Computed values

## Y3ScGaInN6 (space group Cm)
PET-MAD-S 1.6 (machine-learned potential) results
bulk modulus: 163 GPa

## HfTaTi2Ge4Si4 (space group C222)
GGA-PBE results
bulk modulus: 132 GPa